Simulation summary

An O atom (bonded to 3 In and 1 Zn; 2.89 Å from the defect) at an O vacancy holding one H (charge +1; as H on metal; the missing O was bonded to 2 In and 2 Zn; nearest metals Zn at 1.8 Å, In at 2.2 Å, In at 2.2 Å, Zn at 2.9 Å and Zn at 3.5 Å) in amorphous phase of In-Ga-Zn-O with 5:1:3 cation stoichiometry was studied in LAK on r2SCAN geometries (remark: such values missed their lab check; a learned potential made the glass), where its quadrupole coupling C_Q of ¹⁷O equals -2.02 MHz. Within r2SCAN+rVV10, a top Ba atom (originally bonded to 7 F) carrying 1 PMe3 on (111)-oriented BaF2 surface (1.48 nm² supercell) is found to have a Bader charge of the Ba atom of 1.71 e, a total Bader charge of the ligands of 0.04 e, an outward displacement of the Ba atom of 0.01 Å, a length of the Ba atom's shortest bond to the surface of 2.65 Å and a number of the Ba atom's remaining bonds to the surface of 7.